Simulation summary

When RhCl(CO)* → RhCl* + CO* on Rh(211) precovered with 15.0 O atoms/nm² (periodic surface cell of 1.07 square nanometres) is calculated with RPBE//rev-vdW-DF2 (remark: the surface itself rearranges; the layer rearranges into a higher form than its reference, and a lower one may exist; the search may have missed a lower arrangement of the layer), the activation barrier from the adsorbed reactant is 2.30 eV. We ran r2SCAN+rVV10 on the etch step (*Ge)(*GeH)GeBr2 + Br2(g) → (*Ge)GeBr3 + *GeHBr (Br2 breaking the Ge-Ge chain bond; once the site has reacted with 1 HBr) on Ge(110), with one H on each top Ge atom (1.36 nm² cell) (remark: not checked against measurements; other bonds change too) and found that its reaction energy (from the separated reactants to the product) is -1.98 eV. We ran RPBE on a Ge dangling bond backed by two Si and one Ge near the interface of SiO2 on relaxed Si0.5Ge0.5(001) (1.4 Å into the Si0.5Ge0.5 from interface 1, total charge 0, reaction: Ge• + HF → Ge-F + H) (remark: one path at one site in one model; the released atom ends up bonded, not free; not checked against measurements) and found that its forward barrier is 1.53 eV, its reverse barrier is 0.93 eV and its reaction energy (final less initial state) is 0.61 eV. We ran ωB97M-V//r2SCAN+rVV10 on the reaction Hf* + 4 F* + 3 HNMe2(g) → Hf vacancy + HfF(NMe2)3(g) + 3 HF(g) at a top Hf atom (originally bonded to 6 F) on amorphous-phase HfOF2 (in-plane supercell area: 1.39 nm2) (remark: r2SCAN+rVV10 missed its lab check on which materials etch; one site of one small amorphous model) and found that its overall reaction energy per atom removed is 6.49 eV. When the reaction MoO2(acac)2* → MoO2(CH3C(O)CC(CH3)O)(acac)* + H* on Mo(110) precovered with 3.4 C2H5 per nm² (1.75 nm² cell, acac: acetylacetonate) is calculated with harmonic transition-state theory on r2SCAN+rVV10//rev-vdW-DF2 (remark: the same calculation in rev-vdW-DF2 missed its lab check on clean surfaces' barriers; may be too fast, as any rise to the separated fragments isn't counted), the log10 of the forward rate constant in s⁻¹ (200 °C) is 6.3, the log10 of the forward rate constant in s⁻¹ (300 °C) is 7.6, the log10 of the forward rate constant in s⁻¹ (400 °C) is 8.4 and the log10 of the reaction probability per collision from the gas (300 °C, if the layer doesn't block it) is 0.0. When lanthanum-doped ZrO2, antipolar orthorhombic phase (Pbca), 6.25% of cation sites doped, 1.56% of oxygen sites vacant as compensation (polar-phase (111) in-plane lattice, ε∥ = -1%, this phase in its lowest-energy epitaxial orientation, single quasirandom Zr30La2O63 supercell) is calculated with r2SCAN+rVV10 (remark: not checked against measurements), the calculated band gap (counting any defect levels) is 3.89 eV. When a surface O atom (bonded to 4 La; 1.3 Å below the adsorbate-free surface's top heavy atom; one of 2 alike) beside reacted Si2Cl6 (split into Cl4Si2 (on La and O) and 2 × Cl (on La)) on clean (0001) surface of hexagonal La2O3 (adsorbed at an areal density of 0.83/nm²) is calculated with HSE06 ΔSCF on r2SCAN+rVV10 geometries (remark: its lab check passed, but had no case like this; other products may be lower; a little less sure, as it converged slowly), the core-level O 1s binding energy (from the vacuum level of the adsorbate-free surface, calibrated to one measured line) is 532.91 eV. When CH2 adsorbed on Ru(0001) precovered with 2.9 tmm per nm² (1.02 nm² cell, tmm: trimethylenemethane) is calculated with RPBE//rev-vdW-DF2 (remark: the same calculation in rev-vdW-DF2 missed its lab check on clean surfaces), the formation energy (against CH4(g) and H2(g)) is 1.64 eV and the change in adsorption energy from the clean surface (positive if weaker) is 0.70 eV. When ligand substitution in water ([Bi(C2O4)(H2O)6]⁺ + C2O4²⁻ ⇄ [Bi(C2O4)2(H2O)3]⁻ + 3 H2O) (ligand, in any protonation state: oxalate) is calculated with ωB97M-V/SMD//B3LYP-D4 with no outer waters (remark: this method missed its lab check; the method's mean absolute error on like measurements is 9.3 log units), the log10 of the binding constant at 25 °C is 15.9 and the standard Gibbs energy of reaction at 25 °C is -91.0 kJ/mol. When the H_i-La_Zr complex in monoclinic ZrO2 [P2_1/c] (charge -1, spin 1/2, about C1 symmetry, nucleus: Zr with 7 O at 2.06 to 2.28 Å, 3.58 Å from the atom with the most spin) is calculated with DFT-HSE06 (remark: not checked against measurements; this charge is never the stable one), the quadrupole coupling eQVzz/h of ⁹¹Zr is -18.1 MHz and the field-gradient asymmetry η is 0.09. When V_O near the a-SiO2/β-Ga2O3(-201) interface (5.1 Å into the amorphous SiO2 from interface 1, total charge 0, reaction: Si-Si + a free H atom → Si• + H-Si, or a bridge of H) is calculated with r2SCAN+rVV10 (remark: one path at one site in one model; not checked against measurements), the energy of the transition state relative to the neutral site alone and a free H atom is -0.04 eV and the energy of the final state relative to the neutral site alone and a free H atom is -1.32 eV. We ran HSE06//r2SCAN+rVV10 on the reaction O(surface) + 2 HCl(g) → 2 Cl(surface) + H2O(g) on TiO2-terminated tetragonal SrTiO3(001), initially bare, with 2.5 O per nm² each replaced by 2 Cl (in-plane supercell area: 1.21 nm2) (remark: not checked against measurements) and found that its mean reaction energy (from zero up to this coverage) is -1.70 eV and its mean reaction energy (from 0.8 per nm² up to this coverage) is -1.58 eV. When Rh_C in C [Fd-3m] (charge 0, spin 1/2, about C3v symmetry, nucleus: C with 4 C at 1.48 to 1.55 Å, 4.34 Å from the atom with the most spin, mean of 3 alike) is calculated with r2SCAN on HSE06 geometries (remark: in a test radical the isotropic part was over 25% off the all-electron value), the isotropic ¹³C hyperfine coupling a is 11.3 MHz and the axial ¹³C hyperfine coupling b (A∥ = a + 2b) is 1.55 MHz. We ran PBE0-D3(BJ)//ωB97X-D3(BJ) (ωB97X-V for some structures) on the post-reactive complex in the gas-phase reaction of WH3F3 with H2 to give WH4F2 and HF (singlet spin state) (remark: not checked against measurements) and found that its enthalpy at 298 K relative to the separated reactants is 93.9 kJ/mol. We ran binary-encounter-Bethe (BEB) theory on G0W0 levels//ωB97X-D3(BJ) on gaseous IrI2 (name: iridium diiodide) (remark: not checked against measurements) and found that its total electron-impact ionization cross section at 10 eV is 0.184 Å², its total electron-impact ionization cross section at 12 eV is 1.92 Å², its total electron-impact ionization cross section at 15 eV is 5.23 Å², its total electron-impact ionization cross section at 20 eV is 9.53 Å², its total electron-impact ionization cross section at 30 eV is 14.4 Å² and its total electron-impact ionization cross section at 50 eV is 17.2 Å². When an N atom (in C4H12N2Sb; bonded to 2 C and Sb; accepting an H bond from O; one of 2 alike) of the adsorbed product of the step O-H* + Sb(NMe2)3 → O-Sb(NMe2)2* + HNMe2 on hydroxylated α-Al2O3(0001), with 15.3 bridging OH per nm² (coverage 0.73 per nm²) is calculated with r2SCAN ΔSCF on r2SCAN+rVV10 geometries (remark: its lab check passed, but had no case like this; the product may have lower forms; less sure, as electrons probably drifted into a level that the hole pulls down), the core-level N 1s binding energy (from the vacuum level of the adsorbate-free surface, calibrated to one measured line) is 402.55 eV. When the homogeneous gas-phase protolytic reaction between WO(NH2)3Cl and NH3 producing WO(NH2)4 and HCl is calculated with transition-state theory with Eckart tunneling on CCSD(T)//ωB97X-D3(BJ) (remark: the same calculation in ωB97M-V missed its lab check on rates; its basis overbinds saddles with such heavy atoms, so the barrier is probably too low), the log10 of the rate constant in cm³ molecule⁻¹ s⁻¹ (100 °C, high-pressure limit) is -23.6, the log10 of the rate constant in cm³ molecule⁻¹ s⁻¹ (200 °C, high-pressure limit) is -21.2, the log10 of the rate constant in cm³ molecule⁻¹ s⁻¹ (300 °C, high-pressure limit) is -19.7 and the log10 of the rate constant in cm³ molecule⁻¹ s⁻¹ (400 °C, high-pressure limit) is -18.7. We ran ωB97M-V//r2SCAN+rVV10 with a CCSD(T) cluster correction on the etch step (*Si)GeF3 → *SiF + GeF2(g) (GeF2 leaving; once the site has reacted with 2 F2; Ge in place of the reacting Si atom) on Si(100)-(2×1):F with one F on each dimer atom (in-plane supercell area: 1.18 nm2) (remark: r2SCAN+rVV10 missed its lab check on desorption) and found that its reaction energy (to the separated products) is 0.48 eV. When Cl on C's site next to P on Si's site in 4H-SiC [P63mc] (4H polytype, charge 0, on the C site with 4 Si at 1.88 to 1.90 Å and the Si site with 4 C at 1.89 to 1.90 Å, atom: Cl with 3 Si at 2.18 to 2.61 Å and 1 P at 2.74 Å, part of the defect) is calculated with DFT-r2SCAN, the Bader charge of Cl (ground state) is -0.86 e. We ran DFT-r2SCAN on a Zn atom (bonded to 4 O; 3.80 Å from the defect) at an O vacancy holding two H (charge +2; as one H on metal and a hydroxyl; the missing O was bonded to 3 Ga; nearest metals Ga at 1.5 Å, Zn at 2.9 Å, Ga at 3.0 Å, Ga at 3.0 Å and Ga at 3.0 Å) in amorphous In-Ga-Zn oxide (In:Ga:Zn = 1:4:1) (remark: such values missed their lab check; a learned potential made the glass; includes a lasting rearrangement of the glass) and found that its quadrupole coupling C_Q of ⁶⁷Zn is -20.9 MHz and its field-gradient asymmetry η is 0.15. We ran optB88-vdW//rev-vdW-DF2 on AlH(CH3)2* + Ti(CH3)Cl3* → AlH(CH3)2Cl* + Ti(CH3)Cl2* on Al3Ti(110) (Al termination) (remark: the same calculation in rev-vdW-DF2 missed its lab check) and found that its activation barrier from the separately adsorbed reactants is 0.46 eV. When MgZnO2 (Pmc2₁) with 12.5% Sb substitution for Mg (2.6×10²¹ cm⁻³) (ordered-alloy crystal, periodically repeated neutral dopant, fixed undoped r2SCAN cell, mirror-only (m) site, no spin–orbit coupling) is calculated with HSE06 on r2SCAN geometries (remark: not checked against measurements; the host is distorted throughout the cell; another form is close in energy, and other methods may prefer it), the shift on doping of the lowest level into which the valence band edge splits (minority spin) is -0.228 eV, the spectral weight of the lowest level into which the valence band edge splits (minority spin) is 18 %, the shift on doping of the second-lowest level into which the valence band edge splits (minority spin) is 0.036 eV and the spectral weight of the second-lowest level into which the valence band edge splits (minority spin) is 60 %. When the etch step (*O)3SiF + H(g) → (*O)2SiHF + *O• (H• breaking the Si-O back bond, from the Si side) on F-terminated α-cristobalite SiO2(101) (4.9 F nm⁻²) (lateral cell size: 1.63 nm²) is calculated with HSE06-D3(BJ)//r2SCAN+rVV10 (remark: not checked against measurements), the adsorption energy before reaction (negative if bound) is -0.04 eV. We ran TASK on the near-interface Si_C centre for SiO2 on the polar faces of 4H-SiC, interface model 3 (z = 0.5 Å on the 4H-SiC side of interface 2 (C-face (000-1) 4H-SiC against SiO2), bonded to 4 Si atoms) (remark: one site in one model; includes a wider rearrangement of the stack; not converged with the cell's size; the same calculation in HSE06 missed its lab check) and found that its transition level above valence band of 4H-SiC (+1/0) is 0.40 eV. We ran r2SCAN-D4//ωB97X-D3(BJ) on the protolysis of Ti(CH3CH(CH3)O)4 by HI in the gas phase, giving Ti(CH3CH(CH3)O)3I and CH3CH(CH3)OH (remark: the same calculation in ωB97M-V missed its lab check on transition metals' reaction enthalpies) and found that its reaction enthalpy at 298 K is -23.1 kJ/mol. When an O atom (bonded to 1 In and 3 Ga; 2.52 Å from the defect) at an O vacancy (charge 0; the missing O was bonded to 1 In and 2 Ga; nearest metals In at 1.4 Å, Ga at 1.8 Å, Ga at 2.3 Å, In at 3.5 Å and In at 3.5 Å) in non-crystalline In–Ga–Zn oxide with [In]:[Ga]:[Zn] = 3:1:1 is calculated with HSE06 on r2SCAN geometries (remark: such values missed their lab check; a learned potential made the glass; it may ionize in a larger cell; the sign means little, as η is near 1), the quadrupole coupling C_Q of ¹⁷O is 2.46 MHz. We ran DFT-r2SCAN on an O atom (bonded to 2 In and 2 Zn; 2.94 Å from the defect) at interstitial H (charge -1; as H on metal; nearest metals Zn at 1.6 Å, In at 2.6 Å, Zn at 2.7 Å, Ga at 3.1 Å and Zn at 3.1 Å) in non-crystalline In–Ga–Zn oxide with [In]:[Ga]:[Zn] = 5:1:6 (remark: not checked against measurements; a learned potential made the glass; usually not the lowest form at this charge; includes a lasting rearrangement of the glass; without the cell's charged background, about 0.2 eV higher per unit of positive charge; with the core hole its sign may differ) and found that its initial-state O 1s binding-energy shift (relative to its element's mean in the defect-free film) is -0.12 eV and its initial-state O 1s binding-energy shift (relative to the same atom without the defect) is -0.12 eV. We ran optB88-vdW on rev-vdW-DF2 geometries on an ordered monolayer of the amine C8H19N (R-NH2 → RNH2*, R = octyl) on bare TiC(100) surface (4.29 molecules per square nanometre, with 2 in the computational cell) (remark: this kind of calculation missed its lab check; such changes were mostly too negative; noisy by about 0.05 eV) and found that its change in work function on coating is -2.14 eV. When Bi diffusion by exchange with a vacancy in TaN [P-62m] (substitutional on the Ta site, paired with V_Ta) is calculated with PBEsol on r2SCAN geometries (remark: the same calculation in r2SCAN missed its lab check; may not be converged with the cell's size), the activation energy of diffusion at a fixed vacancy concentration is 4.71 eV. When heavily oxygen-doped GaAlAs2 (P-4m2) with 6.25% arsenic-site substitution (1.4×10²¹ cm⁻³) (ordered alloy, periodic array of neutral dopants, at the undoped r2SCAN lattice, site symmetry mm2, no spin-orbit coupling) is calculated with LAK on r2SCAN geometries (remark: not checked against measurements; another form is close in energy, and other methods may prefer it), the shift of the valence band edge on doping (aligned at the host's cores) is -0.150 eV, the spectral weight kept by the valence band edge is 80 %, the share of the valence band edge on O is 1.9 % and the spin splitting of the valence band edge (minority minus majority) is 0.029 eV. We ran r2SCAN on HSE06 geometries on the Sc_Hf-F_O complex in ordered Hf0.5Zr0.5O2 [Pc] (polar orthorhombic phase, Hf and Zr in alternate (001) planes, charge -1, spin 1/2, on the O site with 2 Hf and 1 Zr at a mean 2.11 Å, about C1 symmetry, nucleus: O with 2 Hf at 2.03 to 2.16 Å and 1 Zr at 2.12 Å, 3.51 Å from the atom with the most spin) and found that its quadrupole coupling eQVzz/h of ¹⁷O is 1.56 MHz and its net spin on the atom (in its Voronoi cell) is 0.050 electrons. We ran PBEsol on HSE06 geometries on N on O's site next to N on O's site in ZrSiO4 [I41/amd] (charge -1, spin 1/2, about C1 symmetry, nucleus: Zr with 2 N at 2.04 to 2.26 Å and 6 O at 2.17 to 2.38 Å, 2.26 Å from the atom with the most spin) (remark: this charge is never the stable one) and found that its quadrupole coupling eQVzz/h of ⁹¹Zr is -42.5 MHz and its net spin on the atom (in its Voronoi cell) is -0.017 electrons.